Relaxed structures from a DFT study of randomly placed Ti atoms on W sites in W (Im-3m); 3.0 per 100 lattice sites

They can include metastable forms, forms that only their symmetry keeps from distorting, and reference structures, such as a clean host or a free molecule. Many lattices were held, and may come from another functional. Learned potentials proposed many of the starting structures, and made any amorphous part.

A periodic cell (6 Ti and 194 W atoms), relaxed in PBEsol with the lattice free:
200
Lattice="-3.1336 -6.2785 -12.5722 3.1335 -12.5594 6.2873 -14.1408 -1.5744 4.7268" pbc="T T T"
W -4.701 -7.854 -11
W -6.277 -9.42 -9.429
W -3.137 -9.421 -9.426
W -6.277 -6.28 -9.425
W -3.133 -6.28 -9.43
W -1.572 -14.128 -7.856
W -4.71 -10.99 -7.856
W -1.567 -10.988 -7.857
W -10.986 -7.853 -7.85
W -4.711 -7.853 -7.854
W -7.848 -7.849 -7.853
W -1.568 -7.847 -7.854
W -4.708 -4.71 -7.855
W -7.851 -10.986 -7.847
W -14.136 -7.85 -7.843
W -6.285 -15.701 -6.277
W -3.143 -15.7 -6.283
W -12.567 -12.562 -6.273
W -9.43 -12.561 -6.286
W -6.28 -12.564 -6.283
W -3.138 -12.559 -6.281
W -15.706 -9.422 -6.271
W -12.569 -9.424 -6.285
W -9.427 -9.418 -6.279
W -6.28 -9.418 -6.285
W -3.138 -9.421 -6.282
W -12.563 -6.275 -6.275
W -9.424 -6.283 -6.281
W -6.284 -6.279 -6.281
W -3.139 -6.281 -6.284
W -7.855 -17.276 -4.708
W -4.713 -17.268 -4.709
W -1.57 -17.271 -4.713
W -14.137 -14.131 -4.7
W -10.995 -14.132 -4.71
W -7.855 -14.122 -4.709
W -4.713 -14.13 -4.712
W -1.572 -14.129 -4.71
W -14.137 -10.992 -4.699
W -10.987 -10.992 -4.703
Ti -7.854 -10.991 -4.71
W -4.72 -10.989 -4.711
W -1.569 -10.988 -4.713
W -14.134 -7.856 -4.704
W -10.996 -7.854 -4.705
W -7.852 -7.859 -4.707
W -4.708 -7.848 -4.712
W -1.566 -7.847 -4.708
W -7.849 -4.71 -4.712
W -4.709 -4.709 -4.71
W -1.568 -4.708 -4.715
W -9.432 -18.846 -3.132
W -6.285 -18.833 -3.131
W -12.569 -15.702 -3.134
W -9.426 -15.701 -3.128
W -6.287 -15.699 -3.138
W -3.146 -15.697 -3.139
W -0.003 -15.698 -3.143
W -12.567 -12.565 -3.129
W -9.429 -12.563 -3.134
W -6.283 -12.564 -3.133
W -3.142 -12.558 -3.141
W -0.004 -12.559 -3.142
W -12.569 -9.426 -3.134
W -9.428 -9.417 -3.13
W -6.28 -9.42 -3.137
W -3.138 -9.422 -3.142
W 0.002 -9.422 -3.141
W -15.704 -6.281 -3.136
W -12.566 -6.284 -3.131
W -9.427 -6.276 -3.14
W -6.286 -6.279 -3.137
W -3.144 -6.281 -3.139
W -6.284 -3.142 -3.141
W -3.143 -3.14 -3.14
W -14.14 -17.273 -1.559
W -10.998 -17.274 -1.566
W -7.853 -17.271 -1.566
W -4.717 -17.271 -1.569
W -14.139 -14.134 -1.557
W -10.996 -14.127 -1.567
W -7.85 -14.127 -1.563
W -4.714 -14.131 -1.57
W -1.577 -14.127 -1.566
W -14.138 -10.994 -1.558
W -10.996 -10.989 -1.56
W -7.856 -10.99 -1.573
W -4.712 -10.992 -1.558
W -1.569 -10.991 -1.571
W -14.135 -7.852 -1.563
W -10.992 -7.851 -1.566
W -7.852 -7.852 -1.56
W -4.716 -7.852 -1.571
W -1.576 -7.855 -1.567
W -14.133 -4.713 -1.56
W -10.992 -4.709 -1.563
W -7.856 -4.713 -1.569
W -4.718 -4.707 -1.564
W -1.565 -4.711 -1.569
W -1.572 -1.569 -1.571
W -12.568 -18.848 0.01
W -12.562 -15.705 0.013
Ti -9.428 -15.701 0.009
W -6.296 -15.703 0.005
W -3.146 -15.702 0.006
W -0.001 -15.699 0.004
W -12.57 -12.561 0.012
W -9.43 -12.568 0.013
W -6.29 -12.562 0.005
W -3.142 -12.563 0.001
W 0 -12.559 0.001
W -12.569 -9.422 0.01
W -9.433 -9.421 0.013
W -6.292 -9.417 0.006
W -3.142 -9.416 0
W 0 -9.421 0.001
W -12.565 -6.279 0.024
W -9.426 -6.286 0.006
W -6.288 -6.278 0.008
W -3.148 -6.277 0.004
W -0.005 -6.282 0.004
W -9.433 -3.148 0.013
W -6.281 -3.141 -0.001
W -3.143 -3.14 0.003
W -0.007 -3.137 0.003
W -11.002 -17.276 1.584
W -7.855 -17.274 1.584
W -11.003 -14.13 1.584
W -7.856 -14.13 1.582
W -4.714 -14.122 1.574
W -1.573 -14.131 1.575
W 1.568 -14.132 1.578
W -11 -10.992 1.582
W -7.85 -10.99 1.581
Ti -4.716 -10.991 1.576
W -1.583 -10.989 1.575
W -14.142 -7.856 1.581
W -10.994 -7.858 1.579
W -7.855 -7.852 1.582
W -4.714 -7.859 1.575
W -1.571 -7.845 1.572
W -14.145 -4.71 1.581
W -11 -4.714 1.578
W -7.85 -4.708 1.575
W -4.711 -4.712 1.576
W -1.573 -4.71 1.574
Ti -7.849 -1.564 1.573
W -4.719 -1.572 1.574
W -9.43 -15.702 3.146
W -6.294 -12.567 3.148
W -3.147 -12.565 3.149
W -0.004 -12.561 3.145
W -0.002 -9.421 3.145
W -6.287 -6.282 3.146
W -3.148 -6.278 3.145
W -0.005 -6.28 3.149
W -6.289 -3.144 3.15
W -12.574 -15.703 3.16
W -6.288 -15.702 3.15
W -12.569 -12.565 3.153
W -9.431 -12.561 3.155
W -12.574 -9.417 3.155
W -9.433 -9.424 3.152
W -6.292 -9.421 3.154
W -3.144 -9.418 3.151
Ti -12.572 -6.286 3.156
W -9.437 -6.275 3.151
W -12.561 -3.151 3.155
Ti -9.432 -3.148 3.159
W -10.999 -14.134 4.729
W -7.859 -14.131 4.721
W -4.72 -14.132 4.727
W -1.58 -14.127 4.714
W -11.001 -10.996 4.724
W -7.857 -10.994 4.727
W -4.718 -10.989 4.712
W -1.579 -10.991 4.723
W 1.565 -10.99 4.717
W -10.995 -7.859 4.729
W -7.851 -7.855 4.722
W -1.582 -7.851 4.716
W -4.718 -7.848 4.719
W -11.002 -4.715 4.733
W -7.855 -4.719 4.725
W -9.438 -15.701 6.298
W -12.572 -12.566 6.299
W -9.432 -12.564 6.302
W -6.292 -12.558 6.29
W -3.146 -12.556 6.291
W -0.006 -12.561 6.289
W 3.133 -12.558 6.286
W -12.573 -9.424 6.3
W -9.433 -9.422 6.293
W -6.29 -9.421 6.296
W -12.571 -6.281 6.288
W -11.005 -14.132 7.871
W -7.859 -14.125 7.865
W -11 -10.993 7.87
W -7.86 -10.989 7.867
W -9.436 -12.561 9.444
